Computed values

compound & case & theory & remark & spin-up minus spin-down s-electron count in the atomic PAW sphere [electrons] & atomic p spin population (PAW sphere) [electrons] \\
\hline
amorphous Ga-Zn mixed oxide with a molar Ga-to-Zn ratio of 2:1 & O atom (neighbours Ga at 1.84 Å (which has 4 O), Ga at 1.85 Å (3 O), Zn at 1.97 Å (4 O); 2.59 Å from the defect) at an O vacancy (charge +1; the missing O was bonded to 2 Ga and 1 Zn; nearest metals Ga at 1.8 Å, Zn at 2.4 Å, Ga at 3.0 Å, Ga at 3.1 Å and Ga at 3.2 Å) & HSE06 on r2SCAN geometries & a learned potential made the glass; this form is never the stable one in HSE06 & 0.007 & 0.057 \\
amorphous In-Zn mixed oxide with a molar In-to-Zn ratio of 5:1 & O atom (neighbours Zn at 1.98 Å (which has 4 O), In at 2.11 Å (4 O), In at 2.19 Å (4 O), In at 2.31 Å (6 O); 2.42 Å from the defect) at an O vacancy (charge +1; the missing O was bonded to 3 In; nearest metals In at 2.0 Å, In at 2.0 Å, In at 2.3 Å, Zn at 3.4 Å and Zn at 3.5 Å) & LAK on r2SCAN geometries & a learned potential made the glass; it may ionize in a larger cell; this form is never the stable one in HSE06 & 0.011 & 0.067 \\